- Ti-Ta compound TiTa in Cmmm, #65, (0 1 0) facet, 9.3 Å film: vdW-DF-cx electronic density of states near the Fermi level (within about 0.2 eV) 1.918 states/eV per atom
- TiO2 in Cmmm, Bi substituting for Ti (site 2 of 2), under +3% of biaxial strain in the (110) plane, 1 in 8: DFT-PBEsol theoretical largest energy gap near the Fermi level 0.420 eV, theoretical HOMO-LUMO gap 0.000 eV; vs experimental value: undoped TiO2 (phase not stated): band gap = 3.2 eV (pure)